compound & case & theory & remark & deformation energy of the surface [eV] & adsorbate deformation energy [eV] & interaction energy between the deformed adsorbate and the deformed surface [eV] & nonlocal dispersion contribution to the adsorption energy [eV] \\
\hline
pyridine adsorbed on fluorinated monoclinic HfO2(-111), with 18.3 F per nm² & 0.76 intact molecules per nm² & r2SCAN+rVV10 & the surface is metastable, as it has a lower form; a bond of the surface opens & 0.78 & 0.03 & -2.26 & -0.40 \\